Formula; Space group; Case; Method; Remark; Result
FeCo2Ga4; I4/mmm; -; r2SCAN meta-GGA; doubtful; magnetization M 0.0 μB per atom
Rh2CdGa3; Fmmm; -; DFT (PBEsol); -; bulk modulus B0 125 GPa
thortveitite-type scandium pyrogermanate; C2/m; +1.5% biaxial strain parallel to (100); MS1; -; volume 13 Å^3/atom
BaFe2PAs; I4mm; +0.75% strain applied along the [100] axis; r2SCAN meta-GGA; -; "c-axis lattice parameter 12.53 Å; calculated density 6.323 g/cm^3; average distance from each atom to its closest neighbor 2.442 Å; shortest As–X distance (X in the first shell) 2.299 Å; maximum first-shell bond length around arsenic 2.306 Å; average strain perpendicular to the loading direction -0.231 %"
CaPbTi2O6; Amm2; -; DFT (PBEsol); -; E_f -2.8 eV per atom
L12 Co3Pt; -; -; MS-B86bl; -; "density of states within about 0.2 eV of the Fermi energy 0.695 states/eV per atom; average vF 4.230 10⁵ m/s; near-EF spin polarization -62.09 %; maximum site-projected spin moment 1.992 Bohr magnetons"
LiHg2AlSe4; I-4; +3% biaxial strain parallel to (110); PET-MAD-S 1.6+D3(BJ) (machine-learned potential); -; volume 27 Å^3/atom
Ti4Ru3Cu; Pmmm; -; optB88-vdW; doubtful: it includes the strain energy of another functional's geometry; E_f -0.6 eV per atom
TiRu2PtAl2; Cmmm; -; PET-OMat-S (machine-learned potential); -; lowest q = 0 optical phonon frequency ν_opt (minus sign if imaginary) 113.9 1/cm
Pb3Hg5S6Se2; P3m1; -; r2SCAN meta-GGA; without LO-TO splitting; highest Γ-point phonon frequency 267 1/cm
Lu2Ir3Ga; R-3m; -; DFT (PBEsol); -; "c33 313.3 GPa; c44 52.68 GPa; unscreened plasma energy averaged over polarisation directions 4.177 eV; Drude plasma frequency for light polarized in the basal plane 3.382 eV; ħω_p,c 5.427 eV; orientationally averaged ρλ figure of merit 13.19 10⁻¹⁶ Ω m²"
HfTi2S6; P-31m; -1% biaxial strain parallel to (0001); r²SCAN+D3(BJ); -; lowest q = 0 optical phonon frequency ν_opt (minus sign if imaginary) 73.38 1/cm
Pb2HgSnSe4; R-3m; -; r2SCAN meta-GGA; doubtful: the gap is so narrow that the bands may be inverted; electron effective mass m* 0.19 m_0
K6PbGeSe6; Cm; -; r²SCAN+D3(BJ); -; electron effective mass m* 0.58 m_0
CoAu3; P4/mmm; -; HSE12s; not the ground state; magnetization M 0.6 μB per atom
Cd4S3Te; Pm; -; HSE06 hybrid DFT; -; E_f -0.7 eV per atom